Computed values

NbV2SiC4 [P3m1] | PBEsol | ΔH_f: 0.10 eV atom⁻¹
yttrium tantalum selenide Y3TaSe7 [Cmcm] | PBEsol | ΔH_f: -1.38 eV atom⁻¹
LaY3TeSe3At4 [Cm] | rVV10 (remark: doubtful: it relaxed to a cell whose proportions differ from the given one's by over 8%) | ΔH_f: -1.55 eV atom⁻¹
ZrScRh10 intermetallic [C2/m] | TM (remark: doubtful: it includes the strain energy of another functional's geometry) | ΔH_f: -0.38 eV atom⁻¹
calcium ruthenium cobalt arsenide CaRuCoAs2 [I-4m2] | LDA | ΔH_f: -0.65 eV atom⁻¹
Zr2MgIn intermetallic [Pmmm] | HSE06 | ΔH_f: -0.20 eV atom⁻¹
InGaAlSb2As [Cc] | LDA (remark: doubtful: it includes the strain energy of another functional's geometry) | ΔH_f: -0.18 eV atom⁻¹
Mo2AlRh intermetallic [Pmm2] | HSE06 (remark: doubtful: it includes the strain energy of another functional's geometry) | ΔH_f: -0.21 eV atom⁻¹
yttrium zirconium indium oxide Y2ZrInO [P4/mmm] | mBEEF | ΔH_f: -1.43 eV atom⁻¹
In3Sn intermetallic [Pm-3m] | HSE06 (remark: doubtful: it includes the strain energy of another functional's geometry) | ΔH_f: 0.03 eV atom⁻¹
lithium arsenide (Li3As) [P63/mmc] | PET-OMat-S (machine-learned potential) | ΔH_f: -0.72 eV atom⁻¹; vs measured: formation enthalpy -340 kJ/mol, or -0.881 eV/atom
MgSnSSe [C2/m] | HSE06 | ΔH_f: -0.88 eV atom⁻¹